{"compound": "Zr₃Pt₂S₇Se₃", "space_group": "P3m1, #156", "method": "LDA", "remark": "doubtful: it includes the strain energy of another functional's geometry", "E_f [eV/atom]": -1.12}
{"compound": "SrSiV₂O₈", "space_group": "P3̄m1, #164", "method": "r²SCAN", "E_f [eV/atom]": -2.85}
{"compound": "Lu₂NbVO₈", "space_group": "I4̄m2, #119", "method": "AM05", "remark": "doubtful: it includes the strain energy of another functional's geometry", "E_f [eV/atom]": -3.04}
{"compound": "Ca₃SbBrCl₂", "space_group": "P4/mmm, #123", "method": "BLYP", "E_f [eV/atom]": -2.04}
{"compound": "Cr₅Al", "space_group": "C2/m, #12", "method": "SCAN", "remark": "doubtful: it includes the strain energy of another functional's geometry", "E_f [eV/atom]": -0.05}
{"compound": "RuNi₃Rh₃Al", "space_group": "R3m, #160", "method": "r²SCAN", "E_f [eV/atom]": -0.08}
{"compound": "C₂₆H₁₆Te₂", "space_group": "P2/c, #13", "method": "LDA", "remark": "doubtful: it includes the strain energy of another functional's geometry", "E_f [eV/atom]": 0.10}
{"compound": "BiInS₃", "space_group": "R3m, #160", "method": "rVV10", "E_f [eV/atom]": -0.57}
{"compound": "scandium aluminate (ScAlO₃)", "space_group": "R3̄c, #167", "method": "RPA@r2SCAN", "E_f [eV/atom]": -3.51}
{"compound": "LiZn₂ScO₄", "space_group": "I4̄2m, #121", "method": "r²SCAN", "E_f [eV/atom]": -2.37}
{"compound": "Lu₄NO₃", "space_group": "Pm3̄m, #221", "method": "r²SCAN", "E_f [eV/atom]": -2.71}
{"compound": "SrW₂O₆", "space_group": "C2/m, #12", "method": "LDA", "remark": "doubtful: it includes the strain energy of another functional's geometry", "E_f [eV/atom]": -2.72}
{"compound": "alpha-ThSi2-type lanthanum disilicide", "method": "r²SCAN", "E_f [eV/atom]": -0.71, "experiment": "formation enthalpy = -44.4 kcal/mol (298 K)"}
{"compound": "La₂Mo₂Al₂C", "space_group": "C2/m, #12", "method": "PBEsol", "E_f [eV/atom]": -0.20}
{"compound": "Hf₄GaGeSi₂", "space_group": "P6̄m2, #187", "method": "HSE06", "E_f [eV/atom]": -0.50}
{"compound": "Zr₂MoGe₆", "space_group": "C222, #21", "method": "r²SCAN", "E_f [eV/atom]": -0.37}